crystal; symmetry; functional; photoluminescence (PL) emission energy of divalent manganese from r2SCAN with a Hubbard U correction [eV]
SrCa2F6; P-3m1; r2SCAN+U, scaled to measurement; 2.38
Ca3Zn3Te2O12; Ia-3d; r2SCAN+U, scaled to measurement; 2.26